Computed values

According to PBEsol+DMFT, CrPt₂ (space group I4/mmm, #139) has a largest persistent d-electron local moment in the paramagnet of 1.343 μB, a max. d-shell μ_inst of 2.471 μB and a QP mass enhancement of 2.103. At the SevenNet-l3i5 (machine-learned potential) level, SrOsF₆ (space group R-3, #148) (fixed BaOsF₆ cell) (remark: doubtful: the cells may differ in a second way, such as a distortion that only some of them made, so their differences needn't come from the stated change) shows an elastic tensor component C11 of -4.72 GPa, an elastic tensor component C12 of 72.54 GPa, an elastic tensor component C13 of 32.31 GPa, an elastic tensor component C33 of 64.21 GPa and an elastic tensor component C44 of -20.69 GPa. According to PBEsol, CsInBr3 (space group R-3) has a calculated band gap of 0.56 eV. At the PBEsol level, Ti2Ir2Co2MgGa (space group P-4m2) shows a lowest ω_opt(Γ) (< 0 if imaginary) of 104.2 1/cm.